DFT results

Ga4TeSe2S (Pm) was studied in r²SCAN+D3(BJ), where its conduction-band effective mass equals 0.25 mₑ. Within r²SCAN, Cu7BiO12 (Im-3) is found to have a DOS within ~0.4 eV of E_F of 0.372 states/eV per atom. A neutral silver vacancy (VAg) in Ag2Cl6Rh (R-3, rhombohedral) (36-atom supercell, referenced to the pure elements) was studied in r²SCAN+D3(BJ), where its defect formation energy equals 1.34 eV. Within SevenNet-0 (machine-learned potential), AlCu11 (P-62m, hexagonal) is found to have an elastic stiffness coefficient c44 of 37.16 GPa, a polycrystalline Poisson's ratio ν (Hill average) of 0.366, a longitudinal sound speed in the polycrystalline material of 4.765 km s⁻¹, a v_t (polycrystal) of 2.189 km s⁻¹ and a θ_D^el of 320.6 K. Cr4Sn (I4/m, tetragonal) was studied in SCAN, where its DOS within ~0.4 eV of E_F equals 0.649 states/eV per atom. The (10-11) surface of TaCo6Si6 (P6/mmm) (10.9 Å film) was studied in HSE, where its DOS within ~0.2 eV of E_F equals 0.318 states/eV per atom. Within PET-OMat-S (machine-learned potential), a neutral aluminum-on-hafnium antisite defect (AlHf) (site 1 of 2) in AlC2Hf4Te (P-6m2, hexagonal) (32-atom supercell, referenced to the pure elements) is found to have a defect formation energy of 2.29 eV. Within optPBE-vdW, a neutral titanium-on-tin antisite defect (TiSn) in Pt6SnTi (P4/mmm, tetragonal) (32-atom supercell, referenced to the pure elements) (remark: doubtful: it includes the strain energy of another functional's geometry) is found to have a defect formation energy of -2.07 eV. A (010) slab of BaMgO2 (Pnma, orthorhombic) (8.7 Å slab) was studied in WC (remark: doubtful: it includes the strain energy of another functional's geometry), where its E_surf equals 1.36 J m⁻². Within r²SCAN, a (010) slab of Ga5NiSc6 (Cmmm, orthorhombic) (20.8 Å slab) (remark: doubtful: the result may have an error that comes from the set-up or the analysis) is found to have a work function Φ of 3.86 eV. Ga4O7Sr (C2/c, monoclinic) was studied in HSE, where its theoretical width of the largest electronic gap close to E_F equals 4.337 eV and its theoretical electronic gap between occupied and empty levels equals 4.337 eV. Within BEEF-vdW, a (11-20) slab of CoPt (R3m, rhombohedral) (5.3 Å slab) is found to have a theoretical bandgap of 0.00 eV. Measurements on bulk CoPt (P4/mmm) find a band gap of 0 eV (metallic, no gap).